Computed values

copper(I) dicyanamide (CuC2N3) [Cmcm], (110) surface / r2SCAN+rVV10 / ionization potential: 5.73 eV
Cu2In2Te3I2 [C2], temperature: 300 / r2SCAN+rVV10 / lattice thermal conductivity along [001] at room temperature obtained by solving the BTE with r2SCAN force constants: 2.05 W/m-K